Computed values

We ran HSE on an As-on-Ga antisite defect (As<sub>Ga</sub>) in gallium monoarsenide (charge +1, spin 1/2, about Td symmetry, nucleus: As with 4 Ga at 2.45 to 2.46 Å, 3.94 Å from the atom with the most spin, mean of 12 alike) (remark: the isotropic part lacks core polarization; in a test radical the isotropic part was over 25% off the all-electron value) and found that its isotropic hyperfine coupling to arsenic-75 is 21.5 MHz and its b(⁷⁵As) (anisotropic hf term, A∥ = a + 2b) is 3.09 MHz.